First-principles data

When monoclinic InTa$_3$O$_9$ in P2$_1$/m (temperature: 300, mass of: In, mass: 45.0) is calculated with Boltzmann equation in r2SCAN, with In's mass set to 45, the κ$_l$,avg (300 K, BTE, r2SCAN, mass of one element modified) is 3.16 W m-1 K-1, the largest principal value of the r2SCAN BTE lattice thermal conductivity tensor at 300 K with the mass of one element artificially altered is 4.72 W m-1 K-1, the lattice thermal conductivity along the least conductive direction at 300 K (BTE, r2SCAN, one element's atomic mass modified) is 2.07 W m-1 K-1, the r2SCAN-BTE phonon thermal conductivity anisotropy factor (highest/lowest direction) at 300 K after changing the atomic mass of one element is 2.28, the orientationally averaged lattice thermal conductivity κ$_l$ at 300 K with monoisotopic elements and mass substitution on one species (Peierls–Boltzmann equation, r2SCAN) is 3.16 W m-1 K-1 and the r²SCAN BTE mode-averaged phonon linewidth normalized by frequency at 300 K with mass substitution on one element is 3.91 %.

When monoclinic ZnBe$_2$Se$_3$ in Cc (temperature: 300, mass of: Be, mass: 40.0) is calculated with Boltzmann equation in r2SCAN, with Be's mass set to 40, the κ$_l$,avg (300 K, BTE, r2SCAN, mass of one element modified) is 16.18 W m-1 K-1, the largest principal value of the r2SCAN BTE lattice thermal conductivity tensor at 300 K with the mass of one element artificially altered is 16.90 W m-1 K-1, the lattice thermal conductivity along the least conductive direction at 300 K (BTE, r2SCAN, one element's atomic mass modified) is 15.18 W m-1 K-1, the r2SCAN-BTE phonon thermal conductivity anisotropy factor (highest/lowest direction) at 300 K after changing the atomic mass of one element is 1.11, the orientationally averaged lattice thermal conductivity κ$_l$ at 300 K with monoisotopic elements and mass substitution on one species (Peierls–Boltzmann equation, r2SCAN) is 17.00 W m-1 K-1 and the r²SCAN BTE mode-averaged phonon linewidth normalized by frequency at 300 K with mass substitution on one element is 0.52 %.

When monoclinic SiTeS in P2$_1$/c (temperature: 300, mass of: Si, mass: 127.6) is calculated with Boltzmann equation in r2SCAN+rVV10, with Si's mass set to 127.6, the κ$_l$,avg (300 K, BTE, r2SCAN, mass of one element modified) is 1.61 W m-1 K-1, the largest principal value of the r2SCAN BTE lattice thermal conductivity tensor at 300 K with the mass of one element artificially altered is 2.70 W m-1 K-1, the lattice thermal conductivity along the least conductive direction at 300 K (BTE, r2SCAN, one element's atomic mass modified) is 0.71 W m-1 K-1, the r2SCAN-BTE phonon thermal conductivity anisotropy factor (highest/lowest direction) at 300 K after changing the atomic mass of one element is 3.82, the orientationally averaged lattice thermal conductivity κ$_l$ at 300 K with monoisotopic elements and mass substitution on one species (Peierls–Boltzmann equation, r2SCAN) is 1.64 W m-1 K-1 and the r²SCAN BTE mode-averaged phonon linewidth normalized by frequency at 300 K with mass substitution on one element is 1.56 %.

We ran Boltzmann equation in r2SCAN, with Ga's mass set to 27 on tetragonal Ga$_2$SiSe in I$\bar{4}$2d (temperature: 300, mass of: Ga, mass: 27.0) and found that its κ$_l$,avg (300 K, BTE, r2SCAN, mass of one element modified) is 14.25 W m-1 K-1, its largest principal value of the r2SCAN BTE lattice thermal conductivity tensor at 300 K with the mass of one element artificially altered is 14.66 W m-1 K-1, its lattice thermal conductivity along the least conductive direction at 300 K (BTE, r2SCAN, one element's atomic mass modified) is 13.42 W m-1 K-1, its r2SCAN-BTE phonon thermal conductivity anisotropy factor (highest/lowest direction) at 300 K after changing the atomic mass of one element is 1.09, its orientationally averaged lattice thermal conductivity κ$_l$ at 300 K with monoisotopic elements and mass substitution on one species (Peierls–Boltzmann equation, r2SCAN) is 14.86 W m-1 K-1 and its r²SCAN BTE mode-averaged phonon linewidth normalized by frequency at 300 K with mass substitution on one element is 0.91 %.

When BeCdGe2P4 in I-4 (temperature: 300, mass of: Cd, mass: 72.6) is calculated with Boltzmann equation in r2SCAN+rVV10, with Cd's mass set to 72.6, the κ$_l$,avg (300 K, BTE, r2SCAN, mass of one element modified) is 27.64 W m-1 K-1, the largest principal value of the r2SCAN BTE lattice thermal conductivity tensor at 300 K with the mass of one element artificially altered is 28.70 W m-1 K-1, the lattice thermal conductivity along the least conductive direction at 300 K (BTE, r2SCAN, one element's atomic mass modified) is 25.53 W m-1 K-1, the r2SCAN-BTE phonon thermal conductivity anisotropy factor (highest/lowest direction) at 300 K after changing the atomic mass of one element is 1.12, the orientationally averaged lattice thermal conductivity κ$_l$ at 300 K with monoisotopic elements and mass substitution on one species (Peierls–Boltzmann equation, r2SCAN) is 29.64 W m-1 K-1 and the r²SCAN BTE mode-averaged phonon linewidth normalized by frequency at 300 K with mass substitution on one element is 0.45 %.

We ran Boltzmann equation in r2SCAN, with Ga's mass set to 27 on hexagonal SrGa$_2$O$_4$ in P6$_3$ (temperature: 300, mass of: Ga, mass: 27.0) and found that its κ$_l$,avg (300 K, BTE, r2SCAN, mass of one element modified) is 1.15 W m-1 K-1, its largest principal value of the r2SCAN BTE lattice thermal conductivity tensor at 300 K with the mass of one element artificially altered is 1.33 W m-1 K-1, its lattice thermal conductivity along the least conductive direction at 300 K (BTE, r2SCAN, one element's atomic mass modified) is 1.06 W m-1 K-1, its r2SCAN-BTE phonon thermal conductivity anisotropy factor (highest/lowest direction) at 300 K after changing the atomic mass of one element is 1.25, its orientationally averaged lattice thermal conductivity κ$_l$ at 300 K with monoisotopic elements and mass substitution on one species (Peierls–Boltzmann equation, r2SCAN) is 1.16 W m-1 K-1 and its r²SCAN BTE mode-averaged phonon linewidth normalized by frequency at 300 K with mass substitution on one element is 4.14 %.

We ran Boltzmann equation in r2SCAN+rVV10, with Hg's mass set to 69.7 on monoclinic HgGa$_4$Sb$_4$Te in Cm (temperature: 300, mass of: Hg, mass: 69.7) and found that its κ$_l$,avg (300 K, BTE, r2SCAN, mass of one element modified) is 5.29 W m-1 K-1, its largest principal value of the r2SCAN BTE lattice thermal conductivity tensor at 300 K with the mass of one element artificially altered is 6.39 W m-1 K-1, its lattice thermal conductivity along the least conductive direction at 300 K (BTE, r2SCAN, one element's atomic mass modified) is 4.68 W m-1 K-1, its r2SCAN-BTE phonon thermal conductivity anisotropy factor (highest/lowest direction) at 300 K after changing the atomic mass of one element is 1.36, its orientationally averaged lattice thermal conductivity κ$_l$ at 300 K with monoisotopic elements and mass substitution on one species (Peierls–Boltzmann equation, r2SCAN) is 5.34 W m-1 K-1 and its r²SCAN BTE mode-averaged phonon linewidth normalized by frequency at 300 K with mass substitution on one element is 1.30 %.

We ran Boltzmann equation in r2SCAN+rVV10, with Cd's mass set to 300 on tetragonal MgCdSn$_2$P$_4$ in I$\bar{4}$ (temperature: 300, mass of: Cd, mass: 300.0) and found that its κ$_l$,avg (300 K, BTE, r2SCAN, mass of one element modified) is 8.76 W m-1 K-1, its largest principal value of the r2SCAN BTE lattice thermal conductivity tensor at 300 K with the mass of one element artificially altered is 9.27 W m-1 K-1, its lattice thermal conductivity along the least conductive direction at 300 K (BTE, r2SCAN, one element's atomic mass modified) is 7.73 W m-1 K-1, its r2SCAN-BTE phonon thermal conductivity anisotropy factor (highest/lowest direction) at 300 K after changing the atomic mass of one element is 1.20, its orientationally averaged lattice thermal conductivity κ$_l$ at 300 K with monoisotopic elements and mass substitution on one species (Peierls–Boltzmann equation, r2SCAN) is 9.33 W m-1 K-1 and its r²SCAN BTE mode-averaged phonon linewidth normalized by frequency at 300 K with mass substitution on one element is 0.60 %.

When chalcopyrite CdSiAs$_2$ (temperature: 300, mass of: Cd, mass: 24.3) is calculated with Boltzmann equation in r2SCAN, with Cd's mass set to 24.3, the κ$_l$,avg (300 K, BTE, r2SCAN, mass of one element modified) is 16.71 W m-1 K-1, the largest principal value of the r2SCAN BTE lattice thermal conductivity tensor at 300 K with the mass of one element artificially altered is 17.44 W m-1 K-1, the lattice thermal conductivity along the least conductive direction at 300 K (BTE, r2SCAN, one element's atomic mass modified) is 15.26 W m-1 K-1, the r2SCAN-BTE phonon thermal conductivity anisotropy factor (highest/lowest direction) at 300 K after changing the atomic mass of one element is 1.14, the orientationally averaged lattice thermal conductivity κ$_l$ at 300 K with monoisotopic elements and mass substitution on one species (Peierls–Boltzmann equation, r2SCAN) is 16.81 W m-1 K-1 and the r²SCAN BTE mode-averaged phonon linewidth normalized by frequency at 300 K with mass substitution on one element is 0.67 %.

When MnIrO4 in I41md (temperature: 300, mass of: Ir, mass: 55.0) is calculated with Boltzmann equation in r2SCAN, with Ir's mass set to 55 (remark: without scattering by spins), the κ$_l$,avg (300 K, BTE, r2SCAN, mass of one element modified) is 51.81 W m-1 K-1, the largest principal value of the r2SCAN BTE lattice thermal conductivity tensor at 300 K with the mass of one element artificially altered is 65.50 W m-1 K-1, the lattice thermal conductivity along the least conductive direction at 300 K (BTE, r2SCAN, one element's atomic mass modified) is 44.97 W m-1 K-1, the r2SCAN-BTE phonon thermal conductivity anisotropy factor (highest/lowest direction) at 300 K after changing the atomic mass of one element is 1.46, the orientationally averaged lattice thermal conductivity κ$_l$ at 300 K with monoisotopic elements and mass substitution on one species (Peierls–Boltzmann equation, r2SCAN) is 51.92 W m-1 K-1 and the κ$_{ph}$,a (300 K, r2SCAN BTE, modified mass for one atomic species) is 44.97 W m-1 K-1.

When monoclinic Mg$_2$CdSe$_3$ in Cc (temperature: 300, mass of: Cd, mass: 24.3) is calculated with Boltzmann equation in r2SCAN+rVV10, with Cd's mass set to 24.3, the κ$_l$,avg (300 K, BTE, r2SCAN, mass of one element modified) is 12.37 W m-1 K-1, the largest principal value of the r2SCAN BTE lattice thermal conductivity tensor at 300 K with the mass of one element artificially altered is 12.90 W m-1 K-1, the lattice thermal conductivity along the least conductive direction at 300 K (BTE, r2SCAN, one element's atomic mass modified) is 11.80 W m-1 K-1, the r2SCAN-BTE phonon thermal conductivity anisotropy factor (highest/lowest direction) at 300 K after changing the atomic mass of one element is 1.09, the orientationally averaged lattice thermal conductivity κ$_l$ at 300 K with monoisotopic elements and mass substitution on one species (Peierls–Boltzmann equation, r2SCAN) is 12.89 W m-1 K-1 and the r²SCAN BTE mode-averaged phonon linewidth normalized by frequency at 300 K with mass substitution on one element is 0.90 %.

We ran Boltzmann equation in r2SCAN+rVV10, with Ga's mass set to 27 on tetragonal CuZn$_2$GaTe$_4$ in I$\bar{4}$2m (temperature: 300, mass of: Ga, mass: 27.0) and found that its κ$_l$,avg (300 K, BTE, r2SCAN, mass of one element modified) is 12.67 W m-1 K-1, its largest principal value of the r2SCAN BTE lattice thermal conductivity tensor at 300 K with the mass of one element artificially altered is 12.70 W m-1 K-1, its lattice thermal conductivity along the least conductive direction at 300 K (BTE, r2SCAN, one element's atomic mass modified) is 12.62 W m-1 K-1, its r2SCAN-BTE phonon thermal conductivity anisotropy factor (highest/lowest direction) at 300 K after changing the atomic mass of one element is 1.01, its orientationally averaged lattice thermal conductivity κ$_l$ at 300 K with monoisotopic elements and mass substitution on one species (Peierls–Boltzmann equation, r2SCAN) is 13.08 W m-1 K-1 and its r²SCAN BTE mode-averaged phonon linewidth normalized by frequency at 300 K with mass substitution on one element is 0.99 %.

We ran Boltzmann equation in r2SCAN, with Sn's mass set to 40 on Ca2SnO4 in Pbam (temperature: 300, mass of: Sn, mass: 40.0) and found that its κ$_l$,avg (300 K, BTE, r2SCAN, mass of one element modified) is 12.02 W m-1 K-1, its largest principal value of the r2SCAN BTE lattice thermal conductivity tensor at 300 K with the mass of one element artificially altered is 17.27 W m-1 K-1, its lattice thermal conductivity along the least conductive direction at 300 K (BTE, r2SCAN, one element's atomic mass modified) is 9.37 W m-1 K-1, its r2SCAN-BTE phonon thermal conductivity anisotropy factor (highest/lowest direction) at 300 K after changing the atomic mass of one element is 1.84, its orientationally averaged lattice thermal conductivity κ$_l$ at 300 K with monoisotopic elements and mass substitution on one species (Peierls–Boltzmann equation, r2SCAN) is 12.20 W m-1 K-1 and its r²SCAN BTE mode-averaged phonon linewidth normalized by frequency at 300 K with mass substitution on one element is 1.26 %.

We ran Boltzmann equation in r2SCAN+rVV10, with As's mass set to 10.8 on luzonite Cu$_3$AsS$_4$ (temperature: 300, mass of: As, mass: 10.8) (remark: without scattering by electrons) and found that its κ$_l$,avg (300 K, BTE, r2SCAN, mass of one element modified) is 5.68 W m-1 K-1, its largest principal value of the r2SCAN BTE lattice thermal conductivity tensor at 300 K with the mass of one element artificially altered is 5.92 W m-1 K-1, its lattice thermal conductivity along the least conductive direction at 300 K (BTE, r2SCAN, one element's atomic mass modified) is 5.19 W m-1 K-1, its r2SCAN-BTE phonon thermal conductivity anisotropy factor (highest/lowest direction) at 300 K after changing the atomic mass of one element is 1.14, its orientationally averaged lattice thermal conductivity κ$_l$ at 300 K with monoisotopic elements and mass substitution on one species (Peierls–Boltzmann equation, r2SCAN) is 5.70 W m-1 K-1 and its κ$_{ph}$,a (300 K, r2SCAN BTE, modified mass for one atomic species) is 5.92 W m-1 K-1.

When cubic Al$_8$SbAs$_7$ in F$\bar{4}$3m (temperature: 300, mass of: Sb, mass: 74.9) is calculated with Boltzmann equation in r2SCAN, with Sb's mass set to 74.9, the κ$_l$,avg (300 K, BTE, r2SCAN, mass of one element modified) is 70.91 W m-1 K-1, the largest principal value of the r2SCAN BTE lattice thermal conductivity tensor at 300 K with the mass of one element artificially altered is 70.91 W m-1 K-1, the lattice thermal conductivity along the least conductive direction at 300 K (BTE, r2SCAN, one element's atomic mass modified) is 70.91 W m-1 K-1, the r2SCAN-BTE phonon thermal conductivity anisotropy factor (highest/lowest direction) at 300 K after changing the atomic mass of one element is 1.00, the orientationally averaged lattice thermal conductivity κ$_l$ at 300 K with monoisotopic elements and mass substitution on one species (Peierls–Boltzmann equation, r2SCAN) is 71.24 W m-1 K-1 and the r²SCAN BTE mode-averaged phonon linewidth normalized by frequency at 300 K with mass substitution on one element is 0.29 %.

We ran Boltzmann equation in r2SCAN+rVV10, with Si's mass set to 72.6 on CrSiS3 in R-3 (temperature: 300, mass of: Si, mass: 72.6) (remark: without scattering by spins) and found that its κ$_l$,avg (300 K, BTE, r2SCAN, mass of one element modified) is 25.14 W m-1 K-1, its largest principal value of the r2SCAN BTE lattice thermal conductivity tensor at 300 K with the mass of one element artificially altered is 36.33 W m-1 K-1, its lattice thermal conductivity along the least conductive direction at 300 K (BTE, r2SCAN, one element's atomic mass modified) is 2.78 W m-1 K-1, its r2SCAN-BTE phonon thermal conductivity anisotropy factor (highest/lowest direction) at 300 K after changing the atomic mass of one element is 13.08, its orientationally averaged lattice thermal conductivity κ$_l$ at 300 K with monoisotopic elements and mass substitution on one species (Peierls–Boltzmann equation, r2SCAN) is 25.66 W m-1 K-1 and its κ$_{ph}$,a (300 K, r2SCAN BTE, modified mass for one atomic species) is 36.33 W m-1 K-1.

We ran Boltzmann equation in r2SCAN, with Te's mass set to 32 on trigonal La$_2$TeS$_2$ in P$\bar{3}$m1 (temperature: 300, mass of: Te, mass: 32.0) and found that its κ$_l$,avg (300 K, BTE, r2SCAN, mass of one element modified) is 4.42 W m-1 K-1, its largest principal value of the r2SCAN BTE lattice thermal conductivity tensor at 300 K with the mass of one element artificially altered is 4.74 W m-1 K-1, its lattice thermal conductivity along the least conductive direction at 300 K (BTE, r2SCAN, one element's atomic mass modified) is 3.79 W m-1 K-1, its r2SCAN-BTE phonon thermal conductivity anisotropy factor (highest/lowest direction) at 300 K after changing the atomic mass of one element is 1.25, its orientationally averaged lattice thermal conductivity κ$_l$ at 300 K with monoisotopic elements and mass substitution on one species (Peierls–Boltzmann equation, r2SCAN) is 4.44 W m-1 K-1 and its r²SCAN BTE mode-averaged phonon linewidth normalized by frequency at 300 K with mass substitution on one element is 1.68 %.

We ran Boltzmann equation in r2SCAN, with Mg's mass set to 112.4 on tetragonal MgGa$_2$Te$_4$ in I$\bar{4}$ (temperature: 300, grain: 20, mass of: Mg, mass: 112.4) and found that its κ$_l$,avg (300 K, BTE, r2SCAN, mass of one element modified) is 3.57 W m-1 K-1, its largest principal value of the r2SCAN BTE lattice thermal conductivity tensor at 300 K with the mass of one element artificially altered is 4.16 W m-1 K-1, its lattice thermal conductivity along the least conductive direction at 300 K (BTE, r2SCAN, one element's atomic mass modified) is 3.28 W m-1 K-1, its r2SCAN-BTE phonon thermal conductivity anisotropy factor (highest/lowest direction) at 300 K after changing the atomic mass of one element is 1.27, its orientationally averaged lattice thermal conductivity κ$_l$ at 300 K with monoisotopic elements and mass substitution on one species (Peierls–Boltzmann equation, r2SCAN) is 3.64 W m-1 K-1 and its r²SCAN BTE mode-averaged phonon linewidth normalized by frequency at 300 K with mass substitution on one element is 0.94 %.

When orthorhombic YCrO$_3$ in Pnma (temperature: 300, grain: 20, mass of: Y, mass: 20.0) is calculated with Boltzmann equation in r2SCAN, with Y's mass set to 20 (remark: without scattering by spins), the κ$_l$,avg (300 K, BTE, r2SCAN, mass of one element modified) is 13.84 W m-1 K-1, the largest principal value of the r2SCAN BTE lattice thermal conductivity tensor at 300 K with the mass of one element artificially altered is 14.34 W m-1 K-1, the lattice thermal conductivity along the least conductive direction at 300 K (BTE, r2SCAN, one element's atomic mass modified) is 13.36 W m-1 K-1, the r2SCAN-BTE phonon thermal conductivity anisotropy factor (highest/lowest direction) at 300 K after changing the atomic mass of one element is 1.07, the orientationally averaged lattice thermal conductivity κ$_l$ at 300 K with monoisotopic elements and mass substitution on one species (Peierls–Boltzmann equation, r2SCAN) is 13.92 W m-1 K-1 and the κ$_{ph}$,a (300 K, r2SCAN BTE, modified mass for one atomic species) is 14.34 W m-1 K-1.

We ran Boltzmann equation in r2SCAN, with Li's mass set to 1 on Li2Ga7 in Cm (temperature: 300, mass of: Li, mass: 1.0) and found that its κ$_l$,avg (300 K, BTE, r2SCAN, mass of one element modified) is 1.57 W m-1 K-1, its largest principal value of the r2SCAN BTE lattice thermal conductivity tensor at 300 K with the mass of one element artificially altered is 1.79 W m-1 K-1, its lattice thermal conductivity along the least conductive direction at 300 K (BTE, r2SCAN, one element's atomic mass modified) is 1.43 W m-1 K-1, its r2SCAN-BTE phonon thermal conductivity anisotropy factor (highest/lowest direction) at 300 K after changing the atomic mass of one element is 1.26, its orientationally averaged lattice thermal conductivity κ$_l$ at 300 K with monoisotopic elements and mass substitution on one species (Peierls–Boltzmann equation, r2SCAN) is 1.58 W m-1 K-1 and its r²SCAN BTE mode-averaged phonon linewidth normalized by frequency at 300 K with mass substitution on one element is 6.43 %.

We ran Boltzmann equation in r2SCAN+rVV10, with Se's mass set to 127.6 on trigonal Cd$_2$SeS in P3m1 (temperature: 300, mass of: Se, mass: 127.6) and found that its κ$_l$,avg (300 K, BTE, r2SCAN, mass of one element modified) is 4.93 W m-1 K-1, its largest principal value of the r2SCAN BTE lattice thermal conductivity tensor at 300 K with the mass of one element artificially altered is 5.21 W m-1 K-1, its lattice thermal conductivity along the least conductive direction at 300 K (BTE, r2SCAN, one element's atomic mass modified) is 4.36 W m-1 K-1, its r2SCAN-BTE phonon thermal conductivity anisotropy factor (highest/lowest direction) at 300 K after changing the atomic mass of one element is 1.19, its orientationally averaged lattice thermal conductivity κ$_l$ at 300 K with monoisotopic elements and mass substitution on one species (Peierls–Boltzmann equation, r2SCAN) is 5.03 W m-1 K-1 and its r²SCAN BTE mode-averaged phonon linewidth normalized by frequency at 300 K with mass substitution on one element is 1.94 %.

When monoclinic Cu$_2$CdSnSeS$_3$ in Cm (temperature: 300, mass of: Sn, mass: 72.6) is calculated with Boltzmann equation in r2SCAN, with Sn's mass set to 72.6, the κ$_l$,avg (300 K, BTE, r2SCAN, mass of one element modified) is 4.48 W m-1 K-1, the largest principal value of the r2SCAN BTE lattice thermal conductivity tensor at 300 K with the mass of one element artificially altered is 5.21 W m-1 K-1, the lattice thermal conductivity along the least conductive direction at 300 K (BTE, r2SCAN, one element's atomic mass modified) is 3.88 W m-1 K-1, the r2SCAN-BTE phonon thermal conductivity anisotropy factor (highest/lowest direction) at 300 K after changing the atomic mass of one element is 1.34, the orientationally averaged lattice thermal conductivity κ$_l$ at 300 K with monoisotopic elements and mass substitution on one species (Peierls–Boltzmann equation, r2SCAN) is 4.53 W m-1 K-1 and the r²SCAN BTE mode-averaged phonon linewidth normalized by frequency at 300 K with mass substitution on one element is 2.75 %.

When Mg2HgZn2Se5 in C2 (temperature: 300, mass of: Hg, mass: 65.4) is calculated with Boltzmann equation in r2SCAN, with Hg's mass set to 65.4, the κ$_l$,avg (300 K, BTE, r2SCAN, mass of one element modified) is 4.60 W m-1 K-1, the largest principal value of the r2SCAN BTE lattice thermal conductivity tensor at 300 K with the mass of one element artificially altered is 4.93 W m-1 K-1, the lattice thermal conductivity along the least conductive direction at 300 K (BTE, r2SCAN, one element's atomic mass modified) is 4.28 W m-1 K-1, the r2SCAN-BTE phonon thermal conductivity anisotropy factor (highest/lowest direction) at 300 K after changing the atomic mass of one element is 1.15, the orientationally averaged lattice thermal conductivity κ$_l$ at 300 K with monoisotopic elements and mass substitution on one species (Peierls–Boltzmann equation, r2SCAN) is 4.68 W m-1 K-1 and the r²SCAN BTE mode-averaged phonon linewidth normalized by frequency at 300 K with mass substitution on one element is 1.39 %.

When tetragonal Mg$_2$PbSiP$_4$ in I$\bar{4}$ (temperature: 300, mass of: Pb, mass: 118.7) is calculated with Boltzmann equation in r2SCAN, with Pb's mass set to 118.7, the κ$_l$,avg (300 K, BTE, r2SCAN, mass of one element modified) is 13.87 W m-1 K-1, the largest principal value of the r2SCAN BTE lattice thermal conductivity tensor at 300 K with the mass of one element artificially altered is 14.10 W m-1 K-1, the lattice thermal conductivity along the least conductive direction at 300 K (BTE, r2SCAN, one element's atomic mass modified) is 13.40 W m-1 K-1, the r2SCAN-BTE phonon thermal conductivity anisotropy factor (highest/lowest direction) at 300 K after changing the atomic mass of one element is 1.05, the orientationally averaged lattice thermal conductivity κ$_l$ at 300 K with monoisotopic elements and mass substitution on one species (Peierls–Boltzmann equation, r2SCAN) is 14.05 W m-1 K-1 and the r²SCAN BTE mode-averaged phonon linewidth normalized by frequency at 300 K with mass substitution on one element is 0.68 %.